Task: estimate the r2SCAN meta-GGA result for AlGaHgS₃Se (P1, triclinic) (-2% biaxial strain parallel to (010)).
Answer: minimum optical phonon frequency ω_min at the Γ point (imaginary modes negative) 50.65 cm⁻¹, ε∞ (isotropic average) 6.104 and directionally averaged long-wavelength refractive index 2.470

Q: What does r2SCAN meta-GGA give for AlIn₄N₅ (Imm2, orthorhombic) (-1.2% uniaxial deformation along [010]) (remark: without LO-TO splitting)?
A: The highest optical phonon frequency at Γ is 687 cm⁻¹.

Task: estimate the r2SCAN meta-GGA result for RhTa (P2₁/m, monoclinic).
Answer: density of states N(E) averaged over approximately EF ± 0.2 eV 0.619 states/eV per atom, average Fermi velocity 4.955 10⁵ m/s, Drude plasma energy ħω_p averaged over directions 5.375 eV, directionally averaged resistivity–mean free path product 9.598 10⁻¹⁶ Ω m² and energy per atom referenced to the P4/mmm structure 0.05 meV atom⁻¹

Q: What does HISS give for GaInFeMn (Pmmm, orthorhombic)?
A: The calculated band gap Eg is 0.00 eV.

Q: What does MS-B86bl give for Mn3PtN (P-4m2)?
A: The magnetic moment per atom is 0.00 Bohr magnetons per atom.

Q: What does DFT-LDA give for Ti₂BaCaO₆ (Amm2, orthorhombic)?
A: The directionally averaged hole effective mass (harmonic mean) is 1.235 m0, the polycrystalline shear modulus in the Voigt-Reuss-Hill approximation is 70.10 GPa, the isotropic Young's modulus in the Voigt–Reuss–Hill (VRH) scheme is 177.9 GPa, the νH is 0.269 and the longitudinal wave speed cL in a polycrystal is 6.575 km s⁻¹.

Q: What does HSE06 hybrid DFT give for Al₂Sc (P6/mmm, hexagonal)?
A: The calculated band gap Eg is 0.00 eV.
Experiment gives Al2Sc (C15 (Cu2Mg type), Fd-3m) a band gap of 0 eV (a metal, no gap).

Task: estimate the optB88-vdW result for Ta4Pt (C2/m) (remark: doubtful: it includes the strain energy of another functional's geometry).
Answer: ΔHf -0.20 eV atom⁻¹